| compound | functional | calculated bandgap [eV] |
|---|---|---|
| strontianite (SrCO3) | r2SCAN+D3 | 5.14 |